DFT results

Within r2SCAN+rVV10, KCuTcCl6 in P-31c, trigonal is found to have a volume of 26 Å³ per atom. Rb2KIrBr6 in Fm-3m was studied in r2SCAN+rVV10, where its volume equals 33 Å³ per atom. Sc4MgAgZn2 in R-3m, rhombohedral was studied in r2SCAN meta-GGA, where its volume equals 20 Å³ per atom. PdPu2N2 in I4/mmm was studied in r2SCAN meta-GGA, where its volume equals 16 Å³ per atom. Ba2MnNpS6 in C2/m, monoclinic was studied in r2SCAN meta-GGA, where its volume equals 25 Å³ per atom. RbCoVCl6 in C2, monoclinic was studied in r2SCAN+U+rVV10, where its volume equals 27 Å³ per atom. Mn3FeS4 in P-43m, cubic was studied in r2SCAN meta-GGA, where its volume equals 22 Å³ per atom. Bi25VO40 in C2 was studied in r2SCAN meta-GGA, where its volume equals 17 Å³ per atom. Within r2SCAN meta-GGA, Sc3GeN2 in P63/mmc, hexagonal is found to have a volume of 14 Å³ per atom. EuAu2(SO4)4 in C2/m, monoclinic was studied in r2SCAN meta-GGA, where its volume equals 15 Å³ per atom. Within r2SCAN meta-GGA, ScHf3Pt2 in Pmc21, orthorhombic is found to have a volume of 20 Å³ per atom. Within r2SCAN meta-GGA, Y2Ni2Cu in Immm, orthorhombic is found to have a volume of 18 Å³ per atom. LaPtAuSn2 in P4/nmm was studied in r2SCAN meta-GGA, where its volume equals 23 Å³ per atom. La2CrNi3As4 in P-4m2, tetragonal was studied in r2SCAN meta-GGA, where its volume equals 18 Å³ per atom. Within r2SCAN meta-GGA, LaAcCuO4 in I4mm is found to have a volume of 14 Å³ per atom. Within r2SCAN meta-GGA, La2Mo2O9 in P1 is found to have a volume of 14 Å³ per atom. Within r2SCAN+rVV10, Rb2Hg3UBr6 in C2/m, monoclinic is found to have a volume of 38 Å³ per atom. Within r2SCAN+U+rVV10, Cs2PbFeBr6 in Immm is found to have a volume of 35 Å³ per atom. Within r2SCAN meta-GGA, Nb2CuIn in P4/mmm, tetragonal is found to have a volume of 17 Å³ per atom. Within r2SCAN meta-GGA, FeCuP in P4/nmm, tetragonal is found to have a volume of 12 Å³ per atom. Cs6PbCl8 in R-3 was studied in r2SCAN+rVV10, where its volume equals 38 Å³ per atom. Within r2SCAN+rVV10, K2UNpS4 in P2/m is found to have a volume of 27 Å³ per atom. Within r2SCAN meta-GGA, BaSrSnGe in Amm2 is found to have a volume of 34 Å³ per atom. Within r2SCAN meta-GGA, MnNi4 in I4/m, tetragonal is found to have a volume of 11 Å³ per atom.